Simulation summary

Formula; Space group; Case; Theory; Remark; Result
clean NiAl(110); -; "C atom (in CH3Cl2Si; bonded to 3 H and Si) of reacted SiMeCl3 (split into CH3Cl2Si (on Ni) and Cl (on Al and Ni)), adsorbate coverage of 1.08 per nm²"; r2SCAN+rVV10; other products may be lower; "internuclear distance of the carbon-hydrogen bond 1.09 Å; internuclear distance of the carbon-silicon bond 1.86 Å; z coordinate relative to the highest non-hydrogen atom of the slab without adsorbate 3.3 Å"
dissociation step *CH₃CH(CH)NCH → *CH₃CHCH + *HCN on the (110) facet of CoAl terminated by both Al and Co; -; -; RPBE//rev-vdW-DF2; not checked against measurements; reaction energy with each species adsorbed separately -0.85 eV
adsorbate-free Rh (111) facet; -; "Cl atom (in ClSi; bonded to Si) of reacted SiH3Cl (split into ClSi (on Rh) and 3 × H (on Rh)), adsorbate coverage of 1.01 per nm²"; r2SCAN ΔSCF on r2SCAN+rVV10 geometries; "not checked against measurements; other products may be lower"; "Cl 2p3/2 BE shift (after adding the work function of the surface without adsorbates, reference: Cl attached to Si in SiH₃Cl vapor) -1.98 eV; initial-state part of BE(Cl 2p3/2) + Φ(adsorbate-free surface) − BE(2p3/2 of Si-bonded Cl in SiH₃Cl gas) 0.72 eV; final-state relaxation contribution to the Cl 2p3/2 chemical shift from chlorine bonded to silicon in the free SiH₃Cl molecule, vacuum-referenced by adding the adsorbate-free surface's work function -2.70 eV"
monoclinic HfO₂; No. 14; Ru replacing Hf (Ru_{Hf}), charge +2, spin 1, about C1 symmetry, nucleus: Hf with 7 O at 2.03 to 2.23 Å, 3.43 Å from the atom with the most spin; HSE06; "hardly checked against measurements for such a metal; the isotropic part lacks core polarization"; "¹⁷⁷Hf isotropic hyperfine parameter a_iso 5.87 MHz; b(¹⁷⁷Hf) in A∥ = a + 2b 0.88 MHz"